Calculated properties

aqueous [Y(NO<sub>3</sub>)(H<sub>2</sub>O)<sub>7</sub>]²⁺ ion, capped square antiprismatic, singlet, ligand bound by 2 O; ligand, in any protonation state: nitrate; B3LYP-D4/C-PCM with no outer waters; max. harmonic vib. freq. 3840 cm^-1
[BF<sub>2</sub>(OH)(H<sub>2</sub>O)](aq), tetrahedral, spin multiplicity 1; B3LYP-D4/C-PCM with no outer waters; max. harmonic vib. freq. 3822 cm^-1
aqueous [AsO2(OH)]²⁻, trigonal pyramidal, singlet; B3LYP-D4/C-PCM with no outer waters; max. harmonic vib. freq. 3769 cm^-1
aqueous [Si(OH)3(H2O)2]⁺, trigonal bipyramidal, singlet; B3LYP-D4/C-PCM with no outer waters; max. harmonic vib. freq. 3820 cm^-1
[CaF(H<sub>2</sub>O)<sub>7</sub>]+ (solvent: water), spin singlet, dodecahedral coordination; B3LYP-D4/C-PCM with no outer waters; max. harmonic vib. freq. 3854 cm^-1
[MoO<sub>2</sub>(C<sub>3</sub>H<sub>3</sub>O<sub>4</sub>)(OH)(H<sub>2</sub>O)](aq), distorted octahedral, singlet, ligand bound by 2 carboxyl O, protonated at carboxyl O; ligand, in any protonation state: malonate; B3LYP-D4/C-PCM with no outer waters; max. harmonic vib. freq. 3791 cm^-1
aqueous [Cu(NH3)2]⁺, linear, singlet; B3LYP-D4/C-PCM with no outer waters; max. harmonic vib. freq. 3545 cm^-1
[Ru(P<sub>2</sub>O<sub>7</sub>)(H<sub>2</sub>O)<sub>4</sub>]- in aqueous media, octahedral, doublet, ligand bound by 2 phosphoryl O; ligand, in any protonation state: pyrophosphate; B3LYP-D4/C-PCM with no outer waters; max. harmonic vib. freq. 3793 cm^-1
[SbCl<sub>2</sub>(OH)<sub>2</sub>]- in aqueous media, disphenoidal geometry, multiplicity 1; B3LYP-D4/C-PCM with no outer waters; max. harmonic vib. freq. 3750 cm^-1
aqueous [MoO2(C2H4NO2)(OH)(H2O)], distorted octahedral, singlet, ligand bound by 1 amine N and 1 carboxyl O; ligand, in any protonation state: glycinate; B3LYP-D4/C-PCM with no outer waters; max. harmonic vib. freq. 3830 cm^-1
[Ce(SO<sub>4</sub>)<sub>2</sub>(OH)(H<sub>2</sub>O)<sub>3</sub>]- in aqueous media, distorted dodecahedral, singlet, ligand bound by 4 sulfuryl O; ligand, in any protonation state: sulfate; B3LYP-D4/C-PCM with no outer waters; max. harmonic vib. freq. 3828 cm^-1
[Pb(NO<sub>3</sub>)(OH)(H<sub>2</sub>O)<sub>2</sub>](aq), roughly square pyramidal, singlet, ligand bound by 2 O; ligand, in any protonation state: nitrate; B3LYP-D4/C-PCM with no outer waters; max. harmonic vib. freq. 3830 cm^-1
[Fe(C<sub>6</sub>H<sub>4</sub>O<sub>2</sub>)<sub>2</sub>(H<sub>2</sub>O)<sub>2</sub>]- in aqueous media, distorted octahedral, sextet, ligand bound by 4 phenolic O; ligand, in any protonation state: catecholate; B3LYP-D4/C-PCM with no outer waters; max. harmonic vib. freq. 3828 cm^-1
[Mg(C<sub>5</sub>H<sub>7</sub>O<sub>2</sub>)(H<sub>2</sub>O)<sub>4</sub>]+ (solvent: water), octahedral, singlet, ligand bound by 2 carbonyl O; ligand, in any protonation state: acetylacetonate; B3LYP-D4/C-PCM with no outer waters; max. harmonic vib. freq. 3842 cm^-1
aqueous [TiOCl<sub>2</sub>(OH)<sub>2</sub>]²⁻ ion, distorted trigonal bipyramidal, singlet; B3LYP-D4/C-PCM with no outer waters; max. harmonic vib. freq. 3802 cm^-1
aqueous [Ca(C2H3O2)(H2O)6]⁺, dodecahedral, singlet, ligand bound by 2 carboxyl O; ligand, in any protonation state: acetate; B3LYP-D4/C-PCM with no outer waters; max. harmonic vib. freq. 3852 cm^-1
aqueous [Cu(C7H3NO4)(H2O)2], square pyramidal, doublet, ligand bound by 2 carboxyl O and 1 ring N; ligand, in any protonation state: dipicolinate; B3LYP-D4/C-PCM with no outer waters; max. harmonic vib. freq. 3838 cm^-1
[YF<sub>3</sub>(OH)(H<sub>2</sub>O)<sub>2</sub>]- in aqueous media, singlet state, distorted octahedral geometry; B3LYP-D4/C-PCM with no outer waters; max. harmonic vib. freq. 3848 cm^-1
aqueous [Fe(C4H5NO4)(H2O)3]⁺, octahedral, sextet, ligand bound by 1 amine N and 2 carboxyl O; ligand, in any protonation state: iminodiacetate; B3LYP-D4/C-PCM with no outer waters; max. harmonic vib. freq. 3813 cm^-1
[Cd(C<sub>2</sub>H<sub>3</sub>O<sub>2</sub>)(H<sub>2</sub>O)<sub>6</sub>]+ (solvent: water), pentagonal bipyramidal, singlet, ligand bound by 1 carboxyl O; ligand, in any protonation state: acetate; B3LYP-D4/C-PCM with no outer waters; max. harmonic vib. freq. 3838 cm^-1
[Au(C<sub>5</sub>H<sub>7</sub>O<sub>2</sub>)(H<sub>2</sub>O)](aq), linear, singlet, ligand bound by 1 C; ligand, in any protonation state: acetylacetonate; B3LYP-D4/C-PCM with no outer waters; max. harmonic vib. freq. 3795 cm^-1
aqueous [Ni(C<sub>6</sub>H<sub>5</sub>O<sub>7</sub>)(OH)(H<sub>2</sub>O)<sub>2</sub>]²⁻ ion, octahedral, triplet, ligand bound by 1 alcohol OH and 2 carboxyl O, protonated at coordinated alcohol O; ligand, in any protonation state: citrate; B3LYP-D4/C-PCM with no outer waters; max. harmonic vib. freq. 3829 cm^-1
aqueous [Hf(C<sub>2</sub>O<sub>4</sub>)(OH)<sub>4</sub>]²⁻ ion, distorted octahedral, singlet, ligand bound by 2 carboxyl O; ligand, in any protonation state: oxalate; B3LYP-D4/C-PCM with no outer waters; max. harmonic vib. freq. 3848 cm^-1
[MoF<sub>6</sub>]3- in aqueous media, spin-3/2 octahedral complex; B3LYP-D4/C-PCM with no outer waters; max. harmonic vib. freq. 466 cm^-1
aqueous [MoO3(C2O4)]²⁻, distorted trigonal bipyramidal, singlet, ligand bound by 2 carboxyl O; ligand, in any protonation state: oxalate; B3LYP-D4/C-PCM with no outer waters; max. harmonic vib. freq. 1717 cm^-1
[CrO<sub>3</sub>Cl]- in aqueous media, tetrahedral, spin multiplicity 1; B3LYP-D4/C-PCM with no outer waters; max. harmonic vib. freq. 986 cm^-1
aqueous [NbOF2(OH)(H2O)2], distorted octahedral, singlet; B3LYP-D4/C-PCM with no outer waters; max. harmonic vib. freq. 3834 cm^-1
aqueous [Co(C2H3N3)(H2O)5]²⁺, octahedral, quartet, ligand bound by 1 ring N, protonated at ring N; ligand, in any protonation state: 1,2,3-triazole; B3LYP-D4/C-PCM with no outer waters; max. harmonic vib. freq. 3828 cm^-1
[Zn(C<sub>6</sub>H<sub>5</sub>O<sub>2</sub>)(H<sub>2</sub>O)<sub>4</sub>]+ (solvent: water), octahedral, singlet, ligand bound by 1 phenolic O and 1 phenolic OH, protonated at coordinated phenolic O; ligand, in any protonation state: catecholate; B3LYP-D4/C-PCM with no outer waters; max. harmonic vib. freq. 3827 cm^-1
[ZnCl<sub>2</sub>(OH)(H<sub>2</sub>O)]- in aqueous media, tetrahedral, spin multiplicity 1; B3LYP-D4/C-PCM with no outer waters; max. harmonic vib. freq. 3818 cm^-1
[Zn(C<sub>6</sub>H<sub>4</sub>O<sub>2</sub>)(H<sub>2</sub>O)<sub>4</sub>](aq), octahedral, singlet, ligand bound by 2 phenolic O; ligand, in any protonation state: catecholate; B3LYP-D4/C-PCM with no outer waters; max. harmonic vib. freq. 3832 cm^-1
[Ti(C<sub>6</sub>H<sub>5</sub>O<sub>7</sub>)(OH)(H<sub>2</sub>O)<sub>2</sub>](aq), distorted octahedral, singlet, ligand bound by 1 alcohol O and 2 carboxyl O, protonated at carboxyl O; ligand, in any protonation state: citrate; B3LYP-D4/C-PCM with no outer waters; max. harmonic vib. freq. 3824 cm^-1